First-principles data

Compound  Symmetry  Functional  Result
hexagonal BaRh₃Ge₂  P6/mmm, #191  SevenNet-0 (machine-learned potential)  modulus of rigidity (Hill average) 41.42 GPa; E_Hill 111.8 GPa; C11 156.5 GPa; C12 83.77 GPa; C13 117.0 GPa; C33 206.8 GPa
tetragonal Zr₂AlSb₃  P-4m2, #115  PET-MAD-S 1.6 (machine-learned potential)  modulus of rigidity (Hill average) 51.15 GPa; E_Hill 127.7 GPa; C11 134.5 GPa; C12 63.20 GPa; C13 51.02 GPa; C33 162.7 GPa
monoclinic Cs₂Cd₂SnTe₄  C2/m, #12  PET-MAD-S 1.6 (machine-learned potential)  modulus of rigidity (Hill average) 11.41 GPa; E_Hill 28.46 GPa; ν (Hill average) 0.248; longitudinal acoustic velocity (polycrystalline average) 2.524 km/s; aggregate shear-wave velocity V_S 1.462 km/s; Debye temperature from elastic wave velocities 142.8 K
trigonal RbMoTeO₆  P312, #149  PET-OMat-S (machine-learned potential)  modulus of rigidity (Hill average) 14.24 GPa; E_Hill 38.78 GPa; C11 125.0 GPa; C12 100.3 GPa; C13 14.87 GPa; C33 36.65 GPa
orthorhombic Ba₂ZnO₃  Cmc2₁, #36  PET-OMat-S (machine-learned potential)  modulus of rigidity (Hill average) 24.52 GPa; E_Hill 64.57 GPa; ν (Hill average) 0.317; longitudinal acoustic velocity (polycrystalline average) 4.037 km/s; aggregate shear-wave velocity V_S 2.091 km/s; Debye temperature from elastic wave velocities 260.5 K
tetragonal beryllium sulfide  P4₂/mnm, #136  PBEsol  modulus of rigidity (Hill average) 45.36 GPa; E_Hill 116.3 GPa; C11 130.1 GPa; C12 68.55 GPa; C13 54.11 GPa
RbNaOsO4  I-4  PBEsol  modulus of rigidity (Hill average) 6.33 GPa; E_Hill 16.84 GPa; C11 31.20 GPa; C12 7.84 GPa; C13 11.41 GPa
NaKSeO4  I-4  SevenNet-l3i5 (machine-learned potential)  modulus of rigidity (Hill average) 5.45 GPa; E_Hill 15.18 GPa; C11 38.91 GPa; C12 19.30 GPa; C13 18.98 GPa; C33 24.81 GPa